DFT results

- W_Si at the (114)[1-10] symmetric tilt grain boundary in C11b WSi2, substituting on the most compressed Si site, one antisite atom per 0.82 nm²: r2SCAN meta-GGA (remark: not checked against measurements) segregation energy relative to a substitutional site in bulk WSi2 (negative = favorable segregation) -1.77 eV
- B substituting for Si at the coincidence interface of tetragonal WSi2(110) with N-terminated TiN(111), substituting for Si 1.5 Å from the interface plane, one solute atom per 0.71 nm², matched at 4:9 surface cells, rotated by 0.2°, TiN strained by 1.2% and 0.4%: r2SCAN meta-GGA (remark: not checked against measurements; an idealized interface, with no sites tried inside the TiN) segregation energy relative to a substitutional site in bulk WSi2 (negative = favorable segregation) 0.00 eV
- C substituting for Si at the coincidence interface of tetragonal WSi2(110) with Si-terminated 3C-SiC(111), substituting for Si 0.3 Å from the interface plane, one solute atom per 0.71 nm², matched at 4:9 surface cells, rotated by 0.2°, SiC strained by -1.7% and -2.5%: r2SCAN meta-GGA (remark: not checked against measurements; an idealized interface, with no sites tried inside the SiC; a lower, rearranged form isn't counted; the solute relaxes over 1 Å off that site) segregation energy relative to a substitutional site in bulk WSi2 (negative = favorable segregation) -1.48 eV